{"formula": "orthorhombic Ca₂AgSn", "sg": "No. 38", "case": "(100) in-plane biaxial strain of +2.4%, no out-of-plane cell relaxation", "xc": "PBEsol", "mean nearest-neighbour distance [Å]": 3.077, "d_min(Sn–first shell) [Å]": 2.912, "distance from Sn to its farthest first-shell neighbor [Å]": 3.355}
{"formula": "orthorhombic TiVGe₄", "sg": "No. 22", "case": "(001) in-plane biaxial strain of -2.4%, no out-of-plane cell relaxation", "xc": "PBEsol", "mean nearest-neighbour distance [Å]": 2.565, "d_min(V–first shell) [Å]": 2.568, "distance from V to its farthest first-shell neighbor [Å]": 2.759}